Task: estimate the r²SCAN+rVV10 result for an S atom (in a molecule with no bond to the surface; bonded to H and C; accepting an H bond from O, donating an H bond to O) of intact adsorbed PhSH on hydroxylated α-Al2O3(0001), with 15.3 bridging OH per nm² (coverage 0.73 per nm²).
Answer: d(S–H) 1.35 Å, d(S–C) 1.77 Å, H-bond distance as acceptor, measured to the H on the donor O 2.46 Å, H···A contact length of the donated hydrogen bond (A = O) 2.16 Å and height above the topmost non-hydrogen atom of the adsorbate-free surface 3.0 Å